Simulation summary

| crystal | space group | system | theory | remark | result | lab value |
|---|---|---|---|---|---|---|
| the gas-phase dissociation C2F3Br⁻ → CF2CBr + F⁻ | - | parent molecule: bromotrifluoroethylene | ωB97M-V//ωB97X-D3(BJ) | not checked against measurements | D(0 K) 2.36 eV | - |
| reaction TiCpCl3* + Al* → TiCpCl2* + AlCl* on Al-terminated Al3Ti(110) | - | - | r2SCAN+rVV10//rev-vdW-DF2 | the same calculation in rev-vdW-DF2 missed its lab check; may include the slab's own magnetism; a lower path, on which other bonds change too, may exist; a lower minimum lies just before the saddle | E_act vs. separately adsorbed reactants 0.56 eV | - |
| tantalum nitride (Ta₄N₅) | No. 87 | Al dopant on a Ta site (Al_Ta) | DFT (r2SCAN) | - | q_Bader(Al) 2.55 e; atomic magnetic moment of aluminum 0.0 Bohr magnetons; relaxation volume -3.1 Å3; closest Al-N contact 2.04 Å | - |
| SiHMe3 adsorbed on bare Ti(0001) | - | molecular adsorption, coverage 0.84 nm⁻² | rev-vdW-DF2 | the same calculation in r2SCAN+rVV10 missed its lab check; the program warned about an electronic state; at best metastable, as a reacted form is lower in r2SCAN+rVV10 | electronic adsorption energy ΔE_ads, exothermic negative -0.96 eV | - |
| PdBi | P21/c | r2SCAN structure, axes a < c < b | LAK | - | ρ·λ (constant-MFP model, with ρ taken as 3/Tr σ) 14.6 ×10⁻¹⁶ Ω m² | - |
| the reaction MoBr2* → MoBr* + Br* on Si-terminated Mo3Si(110) | - | - | rev-vdW-DF2 | this method missed its lab check | reaction barrier measured from the adsorbed reactant 0.40 eV | - |
| Al3V | I4/mmm | off-center Cl on Al's site, the 4d Al site, D022 structure | DFT (r2SCAN) | not checked against measurements; it's magnetic in only some functionals | formation energy relative to the most stable Cl site in the extreme Al-rich limit, where a native defect has zero formation energy 2.55 eV; formation energy relative to the most stable Cl site in the extreme V-rich limit, where a native defect has zero formation energy 0.20 eV; formation energy relative to the most stable Cl site, at the midpoint of the chemical potential range 0.95 eV | - |
| gaseous RhCp(cod) | - | name: (1,5-cyclooctadiene)(cyclopentadienyl)rhodium | ωB97M-V//ωB97X-D3(BJ) | not checked against measurements | first vertical ionization energy 7.04 eV; adiabatic ionization energy (AIE) 6.50 eV | - |
| rutile GeO2 | P42/mnm | As on Ge's site next to a vacancy of O, charge +1, atom: Ge with 5 O at 1.79 to 1.89 Å, 2.1 Å from the defect | HSE06 ΔSCF on r2SCAN geometries | such values missed their lab check | ΔE_B(Ge 2p) relative to the perfect crystal 0.56 eV | - |
| nickel silicide (Ni₃Si) | No. 221 | - | optB88-vdW//rev-vdW-DF2 | - | formation energy from the elements -0.4 eV/atom | formation enthalpy -35.5 kcal/mol (β', cubic) |
| monoclinic (P21/c) Hf0.5Zr0.5O2 with N on 9.38% of the anion sites and compensating vacancies on 4.69% of the O sites | - | stress-free, one quasi-random Hf16Zr16O55N6 cell | DFT (r2SCAN) | - | mean static relative permittivity at constant strain 19.2; ε_min^S (static, smallest principal value) 16.5; intermediate principal low-frequency dielectric constant at constant strain, ionic plus electronic 20.0; highest principal static relative permittivity at constant strain 21.1 | - |
| rutile SnO₂ | - | Sn vacancy (V_Sn), charge -1, spin 1/2, about C1 symmetry, nucleus: Sn with 6 O at 2.04 to 2.09 Å, 4.13 Å from the atom with the most spin | DD-PBE0 on HSE06 geometries | the state is in doubt | Voronoi spin population of the atom 0.000 electrons | - |
| aqueous cleavage of the Si-O bond of Si(OH)2-O in the ring Si(OH)2O(Si(OH)2O) (a cluster model of strained SiO2) by water (helped by H3PO4) | - | 3 added explicit waters, c(etchant) = 1 mol/L, along the associative path | ωB97M-V/SMD//B3LYP-D4 | this method missed its lab check | relative electronic energy of the pre-reactive complex (separated reactants set to zero) -51.4 kJ/mol; electronic energy of transition state 1 (silicon–oxygen bond formation) referenced to the infinitely separated reactants -42.8 kJ/mol; electronic energy of adduct IM1 with respect to the separated reactants -69.7 kJ/mol; electronic energy of TS2 (H transfer) relative to the separated reactants -52.8 kJ/mol; electronic energy ΔE of intermediate 2 (adduct) referenced to the free reactants -53.2 kJ/mol; electronic energy at the third saddle point (breaking Si···O bond, transfer of H) with the separated reactants taken as zero -53.9 kJ/mol | - |
| gas-phase dissociative ionization e⁻ + MnMe(CO)2 → MnMe(CO)⁺ + CO + 2 e⁻ | - | - | B2GP-PLYP-D3(BJ)//ωB97X-D3(BJ) | not checked against measurements; spin-contaminated | thermochemical threshold at 0 K 6.77 eV | - |
| Si-H bond oxidation by aqueous HO₂⁻ (SiGe cluster model Si(GeH₃)₂(OH)-H) | - | explicit solvation by 3 extra waters, 1 molar etchant, oxidation in more than one elementary step | ωB97M-V/SMD//B3LYP-D4 | this method missed its lab check | relative electronic energy of the pre-reactive complex (separated reactants set to zero) -69.4 kJ/mol; electronic energy of transition state 1 (silicon–oxygen bond formation) referenced to the infinitely separated reactants -46.4 kJ/mol; electronic energy change on forming the intermediate adduct from the isolated reactants -66.6 kJ/mol; electronic energy of the product complex relative to the isolated reactants -510.8 kJ/mol | - |
| HfZrO4 | P-1 | Y on Zr's site, an ordered alloy | DFT (r2SCAN) | - | net atomic charge of Y from Bader analysis, defect charge state +1 2.23 e; net atomic charge of Y from Bader analysis, defect charge state -1 2.23 e | - |
| a vacancy of O at the 180° domain wall on (010) in polar orthorhombic (Pca21) HfO2 | - | with the tetragonal pattern reversed and the polar layers in register, which is locally Pbca, at +1% biaxial strain across the polar axis, charge 0, defect at (0.25, 0.25, 0.25) of the non-polar parent's cell, 4-fold O site, one defect per 53 Å² of wall, wall moving with oxygen crossing the cation plane | r2SCAN on r2SCAN+rVV10 geometries | not checked against measurements | barrier to the wall stepping through the defect in the more favorable direction 0.937 eV; barrier to the wall stepping through the defect in the less favorable direction 0.939 eV; maximum cumulative energy rise as the domain wall passes the defect, easier direction 0.937 eV; overall DW propagation barrier across the defect site (harder direction) 0.941 eV; total barrier to moving the same area of domain wall with no defect present 0.898 eV | - |
| amorphous GaZnO_x (Ga/Zn = 1/5) | - | Zn atom (with a share of the trapped electrons; neighbours O at 1.94 and 2.00 Å; nearest metal Zn at 2.43 Å; 2.22 Å from the defect) at an O vacancy holding one H (charge -1; as H on metal; the missing O was bonded to 4 Zn; nearest metals Zn at 1.7 Å, Zn at 2.1 Å, Zn at 2.2 Å, Zn at 2.7 Å and Ga at 3.1 Å) | HSE06 on r2SCAN geometries | such values missed their lab check; a learned potential made the glass; it may ionize in a larger cell; metals trap two of the electrons, and in HSE06 such forms are almost never as stable as charge +1 | electric quadrupole interaction constant C_Q(⁶⁷Zn) 41.1 MHz; quadrupole asymmetry parameter η 0.37 | - |
| amorphous SiO2 with 4.1 OH per nm² | - | reaction O-H* + O-TaCl4* → (O)2TaCl3* + HCl (later ligand exchange; following O-H* + TaCl5 → O-TaCl4* + HCl; the grafted Ta is bonded to one O and one OH of the surface), 1.45 nm² cell | HSE06-D3(BJ)//r2SCAN+rVV10 | not checked against measurements; one patch of a glass that a learned potential made | energy change of reaction, final state = separated products 0.81 eV; reaction energy to the separated products at the best site found 0.68 eV; reaction energy, final state = products on the surface before desorption 0.40 eV; desorption energy of the gaseous product 0.41 eV | - |
| amorphous InGaZnO₄ generated with a cooling rate of 3 K/ps | - | O atom (bonded to 3 In and 1 Zn at 2.07 to 2.25 Å), sample 3, generated by quenching, no defect introduced | LAK on r2SCAN geometries | such values missed their lab check; a learned potential made the glass | electric quadrupole coupling constant C_Q of the O-17 nucleus -1.52 MHz | - |
| B- and P-doped silica glass with B:P:Si = 3:2:14 (simulated as Si₂₈B₆P₄O₇₅) | - | reaction P-O + NH3 → P-NH2 + H-O of one molecule with one P-O bond, r(P–O) = 1.56 Å, θ(P–O–B) = 110°, one bond selected for low E_TS, attacked P CN = 4 (O), leaving O CN = 1 (B) + 1 (P) | PBE0-D3(BJ) on r2SCAN+rVV10 geometries | barely checked against measurements; the glass is a bond-switching model; other bonds change too; probably about 0.2 eV too low, to judge by coupled cluster on molecules; the highest of 2 saddles; includes a lasting rearrangement of the glass | TS energy (relative to the isolated molecule and bare glass) 0.95 eV | - |
| clean Mo(110) | - | reaction MoO2Cl2 → MoOCl2* + O* at a full inhibitor layer of ethanol (bound by EtOH → C2H5O* + ½ H2; 5.9 per nm²), 1.54 nm² surface unit cell | optB88-vdW//r2SCAN+rVV10 | not checked against measurements; the inhibitors move aside, over an unknown barrier | ΔE_r for forming the adsorbed products from the non-interacting reactants -3.43 eV | - |
| Zn/Zr co-substituted wurtzite AlN with cation-site fractions of 16.7% Zn and 16.7% Zr | - | (0001) film, in-plane biaxial strain +3%, a single quasi-random Al₃₂Zn₈Zr₈N₄₈ configuration | DFT (r2SCAN) | not checked against measurements | static k value perpendicular to the c-axis at fixed strain 10.76; κ_33 (static, fixed strain) 15.71 | - |
| hydroxylated monoclinic ZrO2(-111), with 4.5 bridging OH per nm² | - | reaction O-H* + Ru(tmm)(CO)3 → O-Ru(CO)3(tmm·H)* (Ru(tmm)(CO)3 = tricarbonyl(trimethylenemethane)ruthenium) at a full inhibitor layer of trimethoxy(propyl)silane (bound by Si(nPr)(OMe)3 + H* → SiC5H13O2* + CH4O; 2.3 per nm²), less one molecule per cell,, 1.33 nm² cell, gas at 10 Pa | transition-state theory on HSE06-D3(BJ)//r2SCAN+rVV10 | not checked against measurements; from a constrained structure, not a true saddle; the true top may be higher; with estimated vibrations | Arrhenius activation energy at 250 °C, relative to the adsorbed state 1.25 eV; log10(k/s⁻¹) from the adsorbed state at 250 °C 0.5; log10 of the reverse rate constant in s⁻¹ at 250 °C 8.8; base-10 logarithm of the per-site forward rate in s⁻¹ at 250 °C, assuming no reverse reaction -1.4 | - |